Relaxed structures from a DFT study of a neutral C atom on As's site in clean GaAs(001)-c(4×4)β, strained by +3.0% in its plane

They can include metastable forms and reference structures, such as a clean host or a free molecule. Learned potentials proposed many of the starting structures, and made any amorphous part.

A slab (As61CGa48H12, net moment 1 μB), relaxed in r2SCAN+rVV10 with the first 28 atoms held:
122
Lattice="11.6343 0 0 0 11.6343 0 0 0 32.5" pbc="T T F"
H 3.525 0.616 6
H 9.342 0.616 6
H 5.201 2.292 6
H 11.018 2.292 6
H 0.616 3.525 6
H 6.433 3.525 6
H 3.525 6.433 6
H 9.342 6.433 6
H 5.201 8.109 6
H 11.018 8.109 6
H 0.616 9.342 6
H 6.433 9.342 6
As 4.363 1.454 6.968
As 10.18 1.454 6.968
As 1.454 4.363 6.968
As 7.271 4.363 6.968
As 4.363 7.271 6.968
As 10.18 7.271 6.968
As 1.454 10.18 6.968
As 7.271 10.18 6.968
Ga 0 0 8.35
Ga 5.817 0 8.35
Ga 2.909 2.909 8.35
Ga 8.726 2.909 8.35
Ga 0 5.817 8.35
Ga 5.817 5.817 8.35
Ga 2.909 8.726 8.35
Ga 8.726 8.726 8.35
As 1.462 1.415 9.725
As 7.279 1.415 9.723
As 4.325 4.371 9.725
As 10.141 4.371 9.72
As 1.462 7.232 9.723
As 7.279 7.233 9.727
As 4.324 10.188 9.72
As 10.141 10.187 9.725
Ga 5.783 2.873 11.072
Ga 11.596 2.874 11.068
Ga 2.835 5.745 11.129
Ga 8.655 5.74 11.128
Ga 5.778 8.693 11.071
Ga 11.598 8.686 11.072
Ga 2.836 11.559 11.126
Ga 8.649 11.559 11.129
As 4.32 1.405 12.449
As 10.132 1.411 12.447
As 1.388 4.301 12.492
As 7.214 4.297 12.497
As 4.314 7.231 12.451
As 10.137 7.219 12.453
As 1.394 10.113 12.493
As 7.202 10.119 12.497
Ga 2.862 2.846 13.834
Ga 5.765 5.781 13.837
Ga 8.673 8.657 13.838
Ga 11.575 11.591 13.833
Ga 8.682 2.843 13.856
Ga 11.579 5.77 13.857
Ga 2.86 8.665 13.857
Ga 5.756 11.594 13.857
As 1.405 1.395 15.207
As 7.222 1.399 15.238
As 4.311 4.317 15.189
As 10.13 4.307 15.229
As 1.405 7.214 15.24
As 7.222 7.216 15.224
As 4.303 10.133 15.228
As 10.122 10.126 15.19
Ga 11.598 2.848 16.592
Ga 5.757 2.886 16.582
Ga 2.876 5.745 16.592
Ga 8.675 5.759 16.605
Ga 5.764 8.68 16.599
Ga 11.557 8.684 16.585
Ga 2.843 11.584 16.601
Ga 8.68 11.552 16.589
As 4.305 1.431 17.944
As 10.138 1.367 17.945
As 1.432 4.295 17.959
As 7.195 4.328 17.978
As 4.336 7.192 17.972
As 10.109 7.242 17.973
As 1.373 10.129 17.958
As 7.244 10.104 17.982
Ga 8.694 2.859 19.27
Ga 11.582 5.755 19.276
Ga 2.838 8.651 19.278
Ga 5.762 11.597 19.272
Ga 2.88 2.861 19.373
Ga 5.969 5.966 19.415
Ga 8.481 8.476 19.421
Ga 11.556 11.556 19.372
C 7.227 7.217 20.417
As 10.097 4.341 20.607
As 4.358 10.08 20.585
As 1.385 1.407 20.72
As 7.24 1.388 20.673
As 1.398 7.203 20.687
As 4.327 4.347 20.769
As 10.103 10.091 20.784
Ga 8.444 6.015 21.466
Ga 6.015 8.418 21.48
Ga 2.797 11.46 22.013
Ga 8.806 0.133 22.135
Ga 5.747 2.777 22.078
Ga 11.533 2.907 22.088
Ga 2.658 5.641 22.138
Ga 0.12 8.756 22.128
As 7.302 4.539 23.098
As 4.529 7.244 23.081
As 9.925 7.153 23.09
As 7.215 9.888 23.091
As 4.426 1.072 23.399
As 10.149 1.584 23.644
As 1.222 4.285 23.647
As 1.58 10.097 23.643
As 9.031 3.581 24.607
As 10.856 5.41 24.602
As 6.307 6.3 24.581
As 8.148 8.106 24.584
As 3.599 8.985 24.581
As 5.429 10.803 24.556

A slab (As61CGa48H12), relaxed in r2SCAN+rVV10 with the first 28 atoms held:
122
Lattice="11.6343 0 0 0 11.6343 0 0 0 32.5" pbc="T T F"
H 3.525 0.616 6
H 9.342 0.616 6
H 5.201 2.292 6
H 11.018 2.292 6
H 0.616 3.525 6
H 6.433 3.525 6
H 3.525 6.433 6
H 9.342 6.433 6
H 5.201 8.109 6
H 11.018 8.109 6
H 0.616 9.342 6
H 6.433 9.342 6
As 4.363 1.454 6.968
As 10.18 1.454 6.968
As 1.454 4.363 6.968
As 7.271 4.363 6.968
As 4.363 7.271 6.968
As 10.18 7.271 6.968
As 1.454 10.18 6.968
As 7.271 10.18 6.968
Ga 0 0 8.35
Ga 5.817 0 8.35
Ga 2.909 2.909 8.35
Ga 8.726 2.909 8.35
Ga 0 5.817 8.35
Ga 5.817 5.817 8.35
Ga 2.909 8.726 8.35
Ga 8.726 8.726 8.35
As 1.461 1.42 9.72
As 7.28 1.412 9.726
As 4.32 4.371 9.728
As 10.149 4.366 9.722
As 1.459 7.232 9.723
As 7.274 7.24 9.722
As 4.328 10.187 9.718
As 10.141 10.185 9.725
Ga 5.789 2.878 11.071
Ga 11.612 2.879 11.079
Ga 2.825 5.746 11.137
Ga 8.654 5.745 11.113
Ga 5.786 8.705 11.077
Ga 11.598 8.688 11.072
Ga 2.847 11.57 11.116
Ga 8.652 11.554 11.138
As 4.325 1.41 12.444
As 10.139 1.415 12.437
As 4.32 7.235 12.434
As 10.128 7.22 12.441
As 1.389 4.303 12.526
As 7.217 4.309 12.483
As 1.403 10.123 12.474
As 7.207 10.117 12.524
Ga 8.7 2.859 13.839
Ga 5.759 5.792 13.831
Ga 2.879 8.681 13.829
Ga 11.59 11.599 13.817
Ga 2.903 2.855 13.86
Ga 11.53 5.768 13.87
Ga 8.674 8.627 13.862
Ga 5.765 11.624 13.872
As 1.409 1.409 15.194
As 7.22 1.468 15.226
As 4.377 4.309 15.218
As 1.408 7.22 15.17
As 4.321 10.133 15.22
As 10.129 10.132 15.162
As 10.066 4.328 15.271
As 7.232 7.159 15.253
Ga 2.873 5.76 16.512
Ga 11.57 8.666 16.517
Ga 8.697 11.616 16.512
Ga 11.575 2.858 16.561
Ga 5.782 8.65 16.574
Ga 2.882 11.621 16.57
Ga 6.001 3.094 16.715
Ga 8.415 5.529 16.768
As 4.377 1.507 17.863
As 10.065 1.452 17.918
As 1.439 4.31 17.898
C 7.194 4.285 17.872
As 4.353 7.126 17.909
As 10.094 7.185 17.85
As 1.376 10.141 17.893
As 7.257 10.166 17.891
Ga 8.425 3.085 18.991
Ga 5.955 5.464 19
Ga 5.774 0.007 19.213
Ga 11.599 5.791 19.209
Ga 2.861 8.647 19.206
Ga 8.788 8.752 19.229
Ga 2.883 2.852 19.299
Ga 11.566 11.63 19.29
As 7.227 7.18 20.286
As 10.119 4.255 20.416
As 4.259 10.194 20.496
As 7.23 1.486 20.558
As 1.413 7.227 20.627
As 1.411 1.41 20.652
As 4.352 4.277 20.693
As 10.185 10.191 20.763
Ga 8.692 5.787 21.61
Ga 5.769 8.635 21.566
Ga 8.774 0.221 22.026
Ga 11.526 2.877 21.952
Ga 2.703 5.653 22.028
Ga 2.868 11.58 22.033
Ga 5.653 2.631 22.061
Ga 0.177 8.79 22.093
As 7.286 4.476 23.12
As 9.997 7.186 23.121
As 4.482 7.267 23.12
As 7.174 9.981 23.054
As 1.222 4.275 23.497
As 4.297 1.222 23.594
As 10.156 1.598 23.563
As 1.597 10.157 23.603
As 6.344 6.334 24.532
As 8.142 8.165 24.51
As 9.079 3.575 24.607
As 10.933 5.393 24.592
As 3.574 9.053 24.613
As 5.416 10.878 24.585

A slab (As61CGa48H12), relaxed in r2SCAN+rVV10 with the first 28 atoms held:
122
Lattice="11.6343 0 0 0 11.6343 0 0 0 32.5" pbc="T T F"
H 3.525 0.616 6
H 9.342 0.616 6
H 5.201 2.292 6
H 11.018 2.292 6
H 0.616 3.525 6
H 6.433 3.525 6
H 3.525 6.433 6
H 9.342 6.433 6
H 5.201 8.109 6
H 11.018 8.109 6
H 0.616 9.342 6
H 6.433 9.342 6
As 4.363 1.454 6.968
As 10.18 1.454 6.968
As 1.454 4.363 6.968
As 7.271 4.363 6.968
As 4.363 7.271 6.968
As 10.18 7.271 6.968
As 1.454 10.18 6.968
As 7.271 10.18 6.968
Ga 0 0 8.35
Ga 5.817 0 8.35
Ga 2.909 2.909 8.35
Ga 8.726 2.909 8.35
Ga 0 5.817 8.35
Ga 5.817 5.817 8.35
Ga 2.909 8.726 8.35
Ga 8.726 8.726 8.35
As 1.462 1.421 9.717
As 7.279 1.418 9.712
As 4.328 4.367 9.72
As 10.144 4.367 9.74
As 1.459 7.237 9.713
As 7.274 7.234 9.715
As 4.329 10.182 9.741
As 10.145 10.187 9.714
Ga 0.004 2.888 11.09
Ga 5.795 2.87 11.073
Ga 8.627 5.744 11.134
Ga 2.837 5.761 11.12
Ga 5.777 8.658 11.089
Ga 11.604 8.697 11.061
Ga 2.858 11.607 11.137
Ga 8.662 11.569 11.111
As 10.142 1.425 12.423
As 10.134 7.223 12.418
As 4.316 1.471 12.478
As 1.454 4.3 12.516
As 7.161 4.319 12.512
As 4.335 7.17 12.477
As 1.413 10.127 12.461
As 7.208 10.12 12.46
Ga 11.625 0.003 13.791
Ga 8.674 2.869 13.799
Ga 11.596 5.783 13.798
Ga 8.655 8.64 13.796
Ga 2.883 8.659 13.8
Ga 5.768 11.61 13.8
Ga 3.111 3.1 13.991
Ga 5.528 5.535 13.996
As 1.486 1.482 15.12
C 4.316 4.319 15.117
As 7.159 7.155 15.128
As 10.137 10.139 15.111
As 7.158 1.483 15.152
As 10.132 4.328 15.175
As 1.486 7.155 15.151
As 4.324 10.136 15.176
Ga 5.521 3.108 16.252
Ga 3.104 5.517 16.253
Ga 0.001 8.672 16.446
Ga 8.669 11.631 16.449
Ga 11.624 2.86 16.51
Ga 8.65 5.792 16.528
Ga 5.797 8.653 16.524
Ga 2.857 11.62 16.515
As 10.146 1.385 17.842
As 4.323 1.51 17.788
As 1.509 4.323 17.79
As 7.137 4.28 17.778
As 4.281 7.138 17.774
As 10.177 7.263 17.834
As 1.384 10.145 17.846
As 7.263 10.175 17.838
Ga 5.781 0.034 19.13
Ga 8.642 2.848 19.13
Ga 0.033 5.782 19.13
Ga 2.849 8.641 19.13
Ga 2.853 2.853 19.25
Ga 5.699 5.7 19.179
Ga 8.786 8.784 19.194
Ga 11.598 11.599 19.266
As 7.24 7.239 20.317
As 10.199 4.27 20.414
As 4.269 10.199 20.414
As 1.412 1.412 20.631
As 7.23 1.422 20.594
As 1.424 7.229 20.594
As 4.275 4.276 20.727
As 10.191 10.191 20.75
Ga 8.707 5.784 21.577
Ga 5.783 8.707 21.575
Ga 11.567 2.886 21.976
Ga 2.884 11.568 21.974
Ga 8.786 0.186 22.067
Ga 5.669 2.659 22.057
Ga 2.661 5.671 22.059
Ga 0.188 8.787 22.064
As 7.299 4.482 23.09
As 10 7.179 23.102
As 4.483 7.299 23.089
As 7.179 9.999 23.101
As 4.289 1.227 23.544
As 1.229 4.287 23.549
As 10.172 1.604 23.562
As 1.604 10.173 23.562
As 6.336 6.336 24.5
As 8.145 8.145 24.509
As 9.069 3.572 24.6
As 10.908 5.397 24.601
As 3.571 9.069 24.599
As 5.396 10.906 24.601
